Computed values

When O4W2Zn in Fd-3m, no. 227 is calculated with DFT (r2SCAN), the ΔH_f is -1.3 eV atom⁻¹.

We ran SevenNet-0 (machine-learned potential) on AlIn2N3Ti6 in C2/m, no. 12 and found that its ΔH_f is -1.2 eV atom⁻¹.

We ran hybrid DFT (HSE06) on HfTiAu2 in P4mm and found that its atomic volume is 18 Å³/atom.

We ran hybrid DFT (HSE06) on Al2GaInN4 in R-3m, no. 166 (+1% biaxial strain in the (0001) plane) and found that its theoretical VBM–CBM gap is 3.2 eV.

When ordered CdS0.25Se0.75 in Pmn21, no. 31 (at 3 GPa) is calculated with DFT (PBEsol), the min. optical phonon freq. at Γ (imag. as negative) is 26.45 1/cm.

When YSc2InN4 in Pmmm (+2.25% biaxial strain in the (010) plane) is calculated with DFT (PBEsol), the strain energy is 13.64 meV/atom and the avg. in-plane stress (+ = tension) is 7.617 GPa.

When In5GaSb5As in P3m1 is calculated with DFT (PBEsol), the ΔH_f is -0.1 eV atom⁻¹.

We ran DFT (r2SCAN) on Cu2GeSTe3Zn in Cm, no. 8 (+2.4% uniaxial strain along [010]) and found that its maximum first-shell bond length around sulfur is 2.393 Å and its ⟨ε_⊥⟩ is -0.684 %.

When H4PtSr in Immm, no. 71 is calculated with DFT (PBEsol), the atomic volume is 12 Å³/atom.

We ran hybrid DFT (HSE06) on CHfNbSn in P-6m2, no. 187 and found that its theoretical VBM–CBM gap is 0.0 eV.

We ran DFT (LDA) on zinc-blende BeS in F-43m (+1.5% biaxial strain in the (001) plane) and found that its theoretical minimum direct band gap is 5.303 eV.

When Ga3Hf2Ir3Mg3Ti in Imm2, no. 44 (+2.4% biaxial strain in the (001) plane) is calculated with DFT (PBEsol), the atomic volume is 16 Å³/atom.